Simulation summary

[r²SCAN] MoReS2Te2 (Imm2), neutral Mo vacancy, 24-atom cell: average outward displacement of the defect's nearest neighbors = -0.079 Å, greatest distance moved by any host atom = 0.288 Å
[PET-OMat-S (machine-learned potential)] Ge4HfSnO8 (No. 10), neutral germanium vacancy (site 2 of 2), 42-atom host supercell, chemical potentials taken from the elemental phases: formation energy E_f = 1.6 eV
[HSE] Ti4Rh5Al (No. 123), (101) face, 11.5 Å thick: work function φ = 3.6 eV
[WC] Nb2RhAu2 (No. 71): average DOS within approximately ±0.2 eV of the Fermi level = 0.709 states/eV per atom
[r²SCAN] YbHg (Pm-3m), (110) surface, 13.0 Å film: E_surf = 0.9 J/m^2
[WC] Hf2S3 (No. 12): average DOS within approximately ±0.2 eV of the Fermi level = 0.408 states/eV per atom
[MS-B86bl] VRu3, thin (111)-oriented layer, ≈9 Å thick, Ru → Ni substitution at the outermost Ru sites: work function φ = 4.4 eV
[r²SCAN+D3(BJ)] ZrSe2Br2 (No. 12), tellurium atom occupying a bromine lattice site, substituted fraction x = 1/12: total spin moment per cell = 1 Bohr magnetons, largest single-site spin moment (m_max) = 0.524 Bohr magnetons